First-principles data

Compound & System & Theory & Remark & Result \\
\hline
SiCl2I2 adsorbed on the Si-terminated HfSi(210) surface (b < c < a) & - & rev-vdW-DF2 & a pose with a barely broken bond is lower; some starts fell apart, so it may be short-lived & nearest surface Hf distance from adsorbate Cl 2.74 Å; shortest Si(adsorbate)–Si(surface) bond length 2.62 Å; nearest surface Hf distance from adsorbate I 2.83 Å; maximum Cl–Si bond distance in the adsorbate 2.23 Å; maximum Si–I bond distance in the adsorbate 2.90 Å \\
TaCl5/m-HfO2(001) (clean surface) & not dissociated, surface concentration 0.95E14 cm-2 & r2SCAN+rVV10 & the surface is metastable, as it has a lower form; at best metastable, as a reacted form is lower in r2SCAN+rVV10 & minimum Cl-Hf distance between adsorbate Cl and surface Hf 2.79 Å; minimum Ta-O distance between adsorbate Ta and surface O 1.88 Å; largest Ta-Cl bond length change upon adsorption 0.226 Å \\